First-principles data

At the r2SCAN+rVV10 level, the etch step (*NH)2(*O)SiF + HF(g) + NH3(g) → (*NH)2SiF2 + *OH + NH3(g) (HF breaking the Si-O back bond, with NH3 as the proton's relay; NH in place of two of the site's O neighbours) on α-cristobalite SiO2(101) with 4.9 single silanols per nm² (1.63 nm² cell) (remark: this method missed its lab check on barriers; a higher saddle may lie on the way; a proton is already shared or passed in the adsorbed state; the products lie above the transition state; the saddle covers only a later part of the step) shows a forward barrier from the adsorbed state of 1.30 eV.